{"compound": "ZrCu2P2", "space_group": "P-3m1, no. 164", "system": "free carriers (electrons)", "method": "HSE06 + spin-orbit coupling", "Seebeck coefficient at 900 K (doping 1e+18 per cm³) [μV/K]": -4, "Seebeck coefficient at 900 K (doping 1e+19 per cm³) [μV/K]": -4, "Seebeck coefficient at 900 K (doping 1e+20 per cm³) [μV/K]": -5, "Seebeck coefficient at 900 K (doping 1e+21 per cm³) [μV/K]": -14}
{"compound": "BiCuMo2O8", "space_group": "P1, no. 1", "system": "free carriers (electrons)", "method": "r2SCAN + spin-orbit coupling", "remark": "The undoped crystal's own electrons and holes change the coefficient by 10 μV/K or more up to 10¹⁸ per cm³ at 600 K and up to 10¹⁹ at 900 K, and the second set's often at heavier doping and lower temperature too. Those values hang on the gap, and on giving electrons and holes the same relaxation time. r2SCAN usually makes a gap too narrow. HSE06 gives these bands a gap of 1.65 eV", "Seebeck coefficient at 900 K (doping 1e+18 per cm³) [μV/K]": -382, "Seebeck coefficient at 900 K (doping 1e+19 per cm³) [μV/K]": -501, "Seebeck coefficient at 900 K (doping 1e+20 per cm³) [μV/K]": -393, "Seebeck coefficient at 900 K (doping 1e+21 per cm³) [μV/K]": -198}
{"compound": "cubic strontium fluoride", "system": "free carriers (electrons)", "method": "HSE06 + spin-orbit coupling", "Seebeck coefficient at 900 K (doping 1e+18 per cm³) [μV/K]": -552, "Seebeck coefficient at 900 K (doping 1e+19 per cm³) [μV/K]": -355, "Seebeck coefficient at 900 K (doping 1e+20 per cm³) [μV/K]": -170}
{"compound": "kesterite Cu2BeSnSe4", "system": "holes", "method": "HSE06 + spin-orbit coupling", "Seebeck coefficient at 900 K (doping 1e+18 per cm³) [μV/K]": 691, "Seebeck coefficient at 900 K (doping 1e+19 per cm³) [μV/K]": 505, "Seebeck coefficient at 900 K (doping 1e+20 per cm³) [μV/K]": 312, "Seebeck coefficient at 900 K (doping 1e+21 per cm³) [μV/K]": 147}
{"compound": "PtTi3S8", "space_group": "R-3m", "system": "electrons", "method": "HSE06 + spin-orbit coupling", "Seebeck coefficient at 900 K (doping 1e+18 per cm³) [μV/K]": -93, "Seebeck coefficient at 900 K (doping 1e+19 per cm³) [μV/K]": -492, "Seebeck coefficient at 900 K (doping 1e+20 per cm³) [μV/K]": -339, "Seebeck coefficient at 900 K (doping 1e+21 per cm³) [μV/K]": -178}
{"compound": "Cs2In3", "space_group": "I4/mmm, no. 139", "system": "holes", "method": "r2SCAN + spin-orbit coupling", "remark": "The undoped crystal's own electrons and holes change the coefficient by 10 μV/K or more up to 10²⁰ per cm³ at 300 K, up to 10²⁰ at 600 K and up to 10²⁰ at 900 K, and the second set's often at heavier doping and lower temperature too. Those values, of which some even have their sign reversed, hang on the gap, and on giving electrons and holes the same relaxation time. r2SCAN can close a real gap. HSE06 gives these bands a gap of 0.16 eV", "Seebeck coefficient at 900 K (doping 1e+18 per cm³) [μV/K]": -74, "Seebeck coefficient at 900 K (doping 1e+19 per cm³) [μV/K]": -70, "Seebeck coefficient at 900 K (doping 1e+20 per cm³) [μV/K]": -6, "Seebeck coefficient at 900 K (doping 1e+21 per cm³) [μV/K]": 75}
{"compound": "LuAgSi", "space_group": "P-62m, no. 189", "system": "holes", "method": "HSE06 + spin-orbit coupling", "Seebeck coefficient at 900 K (doping 1e+18 per cm³) [μV/K]": -10, "Seebeck coefficient at 900 K (doping 1e+19 per cm³) [μV/K]": -9, "Seebeck coefficient at 900 K (doping 1e+20 per cm³) [μV/K]": -4, "Seebeck coefficient at 900 K (doping 1e+21 per cm³) [μV/K]": 53}
{"compound": "NiN2Se2", "space_group": "C2/m, no. 12", "system": "holes", "method": "HSE06 + spin-orbit coupling", "Seebeck coefficient at 900 K (doping 1e+18 per cm³) [μV/K]": -47, "Seebeck coefficient at 900 K (doping 1e+19 per cm³) [μV/K]": -20, "Seebeck coefficient at 900 K (doping 1e+20 per cm³) [μV/K]": 110, "Seebeck coefficient at 900 K (doping 1e+21 per cm³) [μV/K]": 52}
{"compound": "thorium diselenide (ThSe2)", "space_group": "Pnma, no. 62", "system": "free carriers (electrons)", "method": "HSE06 + spin-orbit coupling", "Seebeck coefficient at 900 K (doping 1e+18 per cm³) [μV/K]": -555, "Seebeck coefficient at 900 K (doping 1e+19 per cm³) [μV/K]": -372, "Seebeck coefficient at 900 K (doping 1e+20 per cm³) [μV/K]": -182}
{"compound": "LiSr3TaO6", "space_group": "R-3c, no. 167", "system": "free carriers (electrons)", "method": "r2SCAN + spin-orbit coupling", "Seebeck coefficient at 900 K (doping 1e+18 per cm³) [μV/K]": -750, "Seebeck coefficient at 900 K (doping 1e+19 per cm³) [μV/K]": -552, "Seebeck coefficient at 900 K (doping 1e+20 per cm³) [μV/K]": -354, "Seebeck coefficient at 900 K (doping 1e+21 per cm³) [μV/K]": -156}
{"compound": "wadsleyite (magnesium orthosilicate)", "system": "free carriers (electrons)", "method": "HSE06 + spin-orbit coupling", "Seebeck coefficient at 900 K (doping 1e+18 per cm³) [μV/K]": -519, "Seebeck coefficient at 900 K (doping 1e+19 per cm³) [μV/K]": -322, "Seebeck coefficient at 900 K (doping 1e+20 per cm³) [μV/K]": -143}
{"compound": "SrSn2O3", "space_group": "Pcca, no. 54", "system": "holes", "method": "HSE06 + spin-orbit coupling", "Seebeck coefficient at 900 K (doping 1e+18 per cm³) [μV/K]": 754, "Seebeck coefficient at 900 K (doping 1e+19 per cm³) [μV/K]": 556, "Seebeck coefficient at 900 K (doping 1e+20 per cm³) [μV/K]": 359, "Seebeck coefficient at 900 K (doping 1e+21 per cm³) [μV/K]": 172}